Calculated properties

Task: estimate the RPBE result for Sr$_2$Zn$_2$Al (#71) (compare: elements).
Answer: GGA-RPBE atomic volume 28.20 Å³ per atom and RPBE enthalpy of formation ΔH$_f$ at 0 K -0.224 eV per atom